| Formula | Case | Functional | Remark | Bond length averaged over the stretching bonds [Å] | Cartesian IFC between the bonded atoms in the bond direction [eV/Å²] | Band composition (share of the assigned motion) [%] |
|---|---|---|---|---|---|---|
| Q³ α-cristobalite SiO<sub>2</sub>(101) surface (4.9 SiOH nm⁻²) | band of the Si-O stretch of OH bonded to Si (2 modes per cell) at the reacting site after the step Ge-O-H* + Hf(NMe2)4 → Ge-O-Hf(NMe2)3* + HNMe2 (earlier: GeCl4 binds at O-H and loses Cl as HCl, then H2O replaces the grafted group's Cl with OH, releasing HCl (three times)), supercell cross-section 1.6 nm² | r²SCAN+rVV10 | the product may have lower forms | 1.619 | 27.4 | 69 |